DFT results

compound  system  functional  remark  result
reaction Al(CH3CH(CH2)CH3)(EtCp)* → Al(EtCp)* + CH3CH(CH2)CH3* on Al/Co-terminated CoAl(110)  -  harmonic transition-state theory on rev-vdW-DF2  this method missed its lab check on barriers; the program warned about an electronic state  log10 of the forward rate coefficient in s⁻¹ at 200 °C 3.0; log10 of the forward rate coefficient in s⁻¹ at 300 °C 4.5; log10 of the forward rate coefficient in s⁻¹ at 400 °C 5.6
bond-breaking step SiH$_4$* → SiH$_3$* + H* on chlorine-precovered molybdenum (110), 5.3 Cl nm⁻²  lateral cell area: 1.12 nm²  harmonic transition-state theory on rev-vdW-DF2  this method missed its lab check on clean surfaces' barriers; the layer rearranges into a higher form than its reference, and a lower one may exist; it may split as it lands  log10 of the forward rate coefficient in s⁻¹ at 200 °C 12.9; log10 of the forward rate coefficient in s⁻¹ at 300 °C 13.0; log10 of the forward rate coefficient in s⁻¹ at 400 °C 13.0
cyclo[CCCHCHCHCHCHCH](ad) → CHCHCHCHCCCHCH(ad) on IrSi(011) (Si-terminated, axes b < a < c)  -  harmonic transition-state theory on RPBE//rev-vdW-DF2  -  log10 of the forward rate coefficient in s⁻¹ at 200 °C 2.8; log10 of the forward rate coefficient in s⁻¹ at 300 °C 4.7; log10 of the forward rate coefficient in s⁻¹ at 400 °C 6.1; log10(k$_{rev}$/s⁻¹) at 300 °C -0.9
Ti(CH2)(CH3)(ads) → Ti(CH3)(ads) + CH2(ads) on Al3Ti(110) with Al termination  -  harmonic transition-state theory on r2SCAN+rVV10//rev-vdW-DF2  the same calculation in rev-vdW-DF2 missed its lab check on barriers; may include the slab's own magnetism; the saddle has no imaginary mode on a rigid slab  log10 of the forward rate coefficient in s⁻¹ at 200 °C 1.7; log10 of the forward rate coefficient in s⁻¹ at 300 °C 3.9; log10 of the forward rate coefficient in s⁻¹ at 400 °C 5.4
the reaction CH3CCH* → CH3C* + CH* on Al/Rh-terminated RhAl(110)  -  harmonic transition-state theory on RPBE//rev-vdW-DF2  -  log10 of the forward rate coefficient in s⁻¹ at 200 °C -7.9; log10 of the forward rate coefficient in s⁻¹ at 300 °C -4.3; log10 of the forward rate coefficient in s⁻¹ at 400 °C -1.7; log₁₀(k_−1/s⁻¹), reverse step, per site with θ = 1 for each reacting adsorbate, T = 300 °C 6.8; log10 γ at 300 °C, γ = reaction probability per gas-surface collision -9.5
Ru(CH$_2$CHCHCH$_2$)(CO)$_3$* → Ru(CO)$_3$* + CH$_2$CHCHCH$_2$* on Ru(0001)  -  harmonic transition-state theory on r2SCAN+rVV10//rev-vdW-DF2  the same calculation in rev-vdW-DF2 missed its lab check on barriers  log10 of the forward rate coefficient in s⁻¹ at 200 °C 9.3; log10 of the forward rate coefficient in s⁻¹ at 300 °C 10.0; log10 of the forward rate coefficient in s⁻¹ at 400 °C 10.5; log₁₀(k_−1/s⁻¹), reverse step, per site with θ = 1 for each reacting adsorbate, T = 300 °C 8.1; log10 γ at 300 °C, γ = reaction probability per gas-surface collision 0.0
reaction Al(dmap)I2* → Al(dmap)I* + I* on Al/Ni-terminated NiAl(110)  dmap: 1-dimethylamino-2-propoxide  harmonic transition-state theory on optB88-vdW//rev-vdW-DF2  the same calculation in rev-vdW-DF2 missed its lab check on barriers; a bond is so stretched that an adsorbate may be little more than its pieces; the barrier may be far too high, as the path may not begin at the reactant's lowest pose; the path may not begin at the reactant's pose; no saddle was found on the path  log10 of the forward rate coefficient in s⁻¹ at 200 °C 7.1; log10 of the forward rate coefficient in s⁻¹ at 300 °C 8.2; log10 of the forward rate coefficient in s⁻¹ at 400 °C 9.1
reaction SiH* → H* + Si* on Ni/Si-terminated NiSi(010) (axes b < a < c)  -  harmonic transition-state theory on RPBE//rev-vdW-DF2  -  log10 of the forward rate coefficient in s⁻¹ at 200 °C 10.6; log10 of the forward rate coefficient in s⁻¹ at 300 °C 10.9; log10 of the forward rate coefficient in s⁻¹ at 400 °C 11.2; log₁₀(k_−1/s⁻¹), reverse step, per site with θ = 1 for each reacting adsorbate, T = 300 °C 10.6